Task: estimate the rev-vdW-DF2//r2SCAN+rVV10 result for the reaction O-H* + MoCl5 → O-MoCl4* + HCl (with that O pulled off the surface) on hydroxylated monoclinic HfO2(-111), with 2.3 terminal OH and 2.3 bridging OH per nm² (1.31 nm² cell) (remark: not checked against measurements; other bonds change too).
Answer: energy of the adsorbed products relative to the separated reactants -2.76 eV, overall reaction energy, separated reactants to separated products -2.37 eV and energy of desorption of the volatile product 0.39 eV